First-principles data

With r2SCAN+rVV10, we obtain for Rb2PtTe2 (space group Immm) (at 300 K) a cubic force at classical thermal amplitudes (% of harmonic) of 22, a four-phonon percentage of the total scattering rate of heat-carrying phonons of 13 and a 100 × κ_C/(κ_P + κ_C) of 3.

With r2SCAN, we obtain for IrIn3 (space group Pnma) (at 600 K) a cubic force at classical thermal amplitudes (% of harmonic) of 28, a four-phonon percentage of the total scattering rate of heat-carrying phonons of 13 and a 100 × κ_C/(κ_P + κ_C) of 22.